When TiW₃Ge₈ (titanium tungsten germanide) [Pm] is calculated with r²SCAN (remark: doubtful: it includes the strain energy of another functional's geometry), the formation energy is -0.01 eV/atom. We ran rSCAN on ordered Sn₀.₅Si₀.₅O₂ [P321] (remark: doubtful: it includes the strain energy of another functional's geometry) and found that its formation energy is -2.23 eV/atom.